First-principles data

compound, system, method, remark, result
two-atom system of uncharged I and Hg in free space, "spin treatment: unrestricted, state: lowest found", scalar-relativistic r²SCAN, -, net unpaired electron count at an internuclear distance of 1 Å 1; net unpaired electron count at an internuclear distance of 1.1 Å 1; net unpaired electron count at an internuclear distance of 1.2 Å 1; net unpaired electron count at an internuclear distance of 1.3 Å 1; net unpaired electron count at an internuclear distance of 1.4 Å 1; net unpaired electron count at an internuclear distance of 1.5 Å 1
two-atom system of uncharged H and C in free space, "spin treatment: unrestricted, state: lowest found", scalar-relativistic r²SCAN, -, net unpaired electron count at an internuclear distance of 0.6 Å 3; net unpaired electron count at an internuclear distance of 0.7 Å 3; net unpaired electron count at an internuclear distance of 0.8 Å 3; net unpaired electron count at an internuclear distance of 0.9 Å 1
an isolated pair of neutral Sr atoms, "lowest electronic state found, spin-unrestricted", scalar-relativistic CCSD(T), unlike r2SCAN's, net unpaired electron count at an internuclear distance of 3 Å 2
two-atom system of uncharged Tc and Ir in free space, "spin treatment: unrestricted, state: lowest found", scalar-relativistic r²SCAN, -, net unpaired electron count at an internuclear distance of 1.5 Å 2; net unpaired electron count at an internuclear distance of 1.6 Å 2; net unpaired electron count at an internuclear distance of 1.8 Å 2; net unpaired electron count at an internuclear distance of 2 Å 4
an isolated pair of neutral Fe and Ta atoms, "lowest electronic state found, spin-unrestricted", scalar-relativistic r²SCAN, -, net unpaired electron count at an internuclear distance of 1.3 Å 1; net unpaired electron count at an internuclear distance of 1.4 Å 1; net unpaired electron count at an internuclear distance of 1.5 Å 1; net unpaired electron count at an internuclear distance of 1.6 Å 1
an isolated pair of neutral Si and Os atoms, "lowest electronic state found, spin-unrestricted", scalar-relativistic MP2, unlike r2SCAN's, net unpaired electron count at an internuclear distance of 0.6 Å 0.00; net unpaired electron count at an internuclear distance of 1.8 Å 0.00; net unpaired electron count at an internuclear distance of 2 Å 0.00
two-atom system of uncharged Ga and Re in free space, "spin treatment: unrestricted, state: lowest found", scalar-relativistic MP2, "less sure, as one determinant describes the pair poorly; unlike r2SCAN's", net unpaired electron count at an internuclear distance of 1.4 Å 2
two-atom system of uncharged Mg and Au in free space, "spin treatment: unrestricted, state: lowest found", scalar-relativistic r²SCAN, -, net unpaired electron count at an internuclear distance of 0.6 Å 3; net unpaired electron count at an internuclear distance of 0.7 Å 3; net unpaired electron count at an internuclear distance of 0.8 Å 3; net unpaired electron count at an internuclear distance of 0.9 Å 3; net unpaired electron count at an internuclear distance of 1 Å 3; net unpaired electron count at an internuclear distance of 1.1 Å 3